[PBEsol] tetragonal TiCdCu2Te4 [I-42m], uniaxially strained by +1% along [110], zero transverse strain (remark: doubtful: the gap is so narrow that the bands may be inverted): hole mass (harmonic mean over directions) = 0.438 m_e
[PET-MAD-S 1.6 (machine-learned potential)] hexagonal TiBaTe3 [P6_3/mmc], ε_biax = -1% in the (0001) plane: energy relative to the unstrained cell = 1.571 meV/atom, mean in-plane stress, positive in tension = -0.805 GPa